Calculated properties

Calculations on the (0 1 1) surface plane of UH12C8O6 (space group P-1) (H-terminated, with C and 2 H beneath) with r2SCAN+rVV10 yield a surface energy of 1.01 J/m2.